Q: What does r²SCAN+rVV10 give for Sc15In16ZrS48 in P1, triclinic?
A: The D_calc is 3.69 g/cm3, the decomposition energy ΔEd (compound minus competing phases) is 62 meV per atom and the E_coh is 4.66 eV/atom.

Task: estimate the r²SCAN result for Ta2Nb3C4F in C2/m, monoclinic (ISPIN = 1).
Answer: D_calc 9.98 g/cm3, E_coh 7.49 eV/atom and density of states at the Fermi level 0.358 per eV per atom

Task: estimate the r²SCAN result for ScZnGa2 in P4/mmm.
Answer: D_calc 6.29 g/cm3, decomposition energy ΔEd (compound minus competing phases) 0 meV per atom, E_coh 3.30 eV/atom and density of states at the Fermi level 0.27 per eV per atom

Task: estimate the r²SCAN result for Y10RhAl3 in P63/mmc, hexagonal.
Answer: D_calc 4.61 g/cm3, decomposition energy ΔEd (compound minus competing phases) 2 meV per atom, E_coh 4.48 eV/atom and density of states at the Fermi level 0.88 per eV per atom

Task: estimate the r²SCAN+rVV10 result for CdBeSe2 in Pna21, orthorhombic.
Answer: D_calc 5.28 g/cm3, decomposition energy ΔEd (compound minus competing phases) 20 meV per atom and E_coh 3.47 eV/atom

Q: What does r²SCAN+rVV10 give for Ce4OsGa in C2/c, monoclinic?
A: The D_calc is 9.67 g/cm3, the decomposition energy ΔEd (compound minus competing phases) is 28 meV per atom, the E_coh is 5.11 eV/atom and the density of states at the Fermi level is 1.55 per eV per atom.

Q: What does r²SCAN give for Na2O2·8H2O in C2/c, monoclinic?
A: The D_calc is 1.64 g/cm3, the decomposition energy ΔEd (compound minus competing phases) is 20 meV per atom and the E_coh is 3.52 eV/atom.

Q: What does GGA-PBEsol give for Hf2NbC2 in C2/c, monoclinic?
A: The D_calc is 11.19 g/cm3, the decomposition energy ΔEd (compound minus competing phases) is 60 meV per atom and the density of states at the Fermi level is 0.39 per eV per atom.

Q: What does r²SCAN give for BaIr2Sb2 in P21/m, monoclinic?
A: The D_calc is 10.93 g/cm3, the decomposition energy ΔEd (compound minus competing phases) is 50 meV per atom, the E_coh is 4.85 eV/atom and the density of states at the Fermi level is 0.50 per eV per atom.

Q: What does r²SCAN+rVV10 give for Zr3TeCl7 in P-3m1?
A: The D_calc is 3.68 g/cm3, the decomposition energy ΔEd (compound minus competing phases) is -8 meV per atom and the E_coh is 4.66 eV/atom.

Q: What does r²SCAN+rVV10 give for Ca3PdSb2 in Pnma, orthorhombic?
A: The D_calc is 4.74 g/cm3, the decomposition energy ΔEd (compound minus competing phases) is -23 meV per atom and the E_coh is 3.91 eV/atom.

Q: What does r²SCAN+rVV10 give for LaBiOSe2 in P4/nmm?
A: The D_calc is 6.97 g/cm3, the decomposition energy ΔEd (compound minus competing phases) is -6 meV per atom and the E_coh is 4.95 eV/atom.

Task: estimate the r²SCAN+rVV10 result for Cu2CdSnTe2Se2 in Fmm2, orthorhombic.
Answer: D_calc 5.95 g/cm3, decomposition energy ΔEd (compound minus competing phases) 32 meV per atom and E_coh 3.26 eV/atom

Task: estimate the r²SCAN+rVV10 result for CuHg2GaTe4 in Pmn21, orthorhombic.
Answer: D_calc 7.08 g/cm3, decomposition energy ΔEd (compound minus competing phases) 15 meV per atom and E_coh 2.54 eV/atom

Q: What does r²SCAN give for Li2RhIn in F-43m, cubic?
A: The D_calc is 6.26 g/cm3, the decomposition energy ΔEd (compound minus competing phases) is -28 meV per atom, the E_coh is 3.15 eV/atom and the density of states at the Fermi level is 0.33 per eV per atom.

Task: estimate the r²SCAN result for TaGe in P213, cubic.
Answer: D_calc 12.63 g/cm3, decomposition energy ΔEd (compound minus competing phases) 18 meV per atom, E_coh 6.23 eV/atom and density of states at the Fermi level 0.31 per eV per atom

Task: estimate the r²SCAN result for CaZnBi2 in I4/mmm, tetragonal.
Answer: D_calc 7.83 g/cm3, decomposition energy ΔEd (compound minus competing phases) 52 meV per atom, E_coh 2.48 eV/atom and density of states at the Fermi level 0.18 per eV per atom

Q: What does r²SCAN+rVV10 give for half-Heusler LiInGe in F-43m (no spin)?
A: The D_calc is 5.18 g/cm3, the E_coh is 3.10 eV/atom and the density of states at the Fermi level is 0.001 per eV per atom.

Q: What does r²SCAN give for ordered Mg0.5Hg0.5O in R-3m, rhombohedral?
A: The D_calc is 8.04 g/cm3, the decomposition energy ΔEd (compound minus competing phases) is -1 meV per atom and the E_coh is 3.65 eV/atom.

Task: estimate the r²SCAN result for LaYO2(O2) in Cm, monoclinic.
Answer: D_calc 5.71 g/cm3, decomposition energy ΔEd (compound minus competing phases) 28 meV per atom and E_coh 6.39 eV/atom

Q: What does r²SCAN give for CaHo8Cu8Pb7 in Fmm2?
A: The D_calc is 10.15 g/cm3, the decomposition energy ΔEd (compound minus competing phases) is 197 meV per atom and the density of states at the Fermi level is 0.40 per eV per atom.

Task: estimate the r²SCAN result for SmPd2Si in Pnma, orthorhombic.
Answer: D_calc 8.99 g/cm3, decomposition energy ΔEd (compound minus competing phases) -15 meV per atom and density of states at the Fermi level 0.39 per eV per atom

Q: What does r²SCAN give for NaLaFeH6 in F-43m, cubic?
A: The D_calc is 4.16 g/cm3, the decomposition energy ΔEd (compound minus competing phases) is -96 meV per atom and the E_coh is 3.13 eV/atom.

Task: estimate the r²SCANh result for Ti7Si(CO3)16 in P-1.
Answer: D_calc 2.73 g/cm3